First-principles data

| Formula | Case | Method | Remark | Core-level C 1s binding energy (from the vacuum level of the adsorbate-free surface, calibrated to one measured line) [eV] |
|---|---|---|---|---|
| a-SiO2 (4.1 OH/nm²) | C atom (in a molecule with no bond to the surface; bonded to O and Co; one of 2 alike) of intact adsorbed CoCp(CO)2, coverage 0.69 per nm² | PBEsol ΔSCF on r²SCAN+rVV10 geometries | its lab check passed, but had no case like this; one small patch, and a learned potential made the glass; the surface is metastable, as it has a lower form | 292.55 |